PBEsol run on orthorhombic Hf2ZrIrAu2Al3 (Amm2, #38) finished: cell volume per atom = 17.6 Å^3/atom
PBEsol run on orthorhombic Ba4Mg4As3PO2 (Amm2, #38) finished: cell volume per atom = 22.9 Å^3/atom
PBEsol run on monoclinic Ge3Si2C (Cm, #8) finished: cell volume per atom = 17.6 Å^3/atom
TM run on cubic ZrPtNi4 (F-43m, #216) finished: cell volume per atom = 12.6 Å^3/atom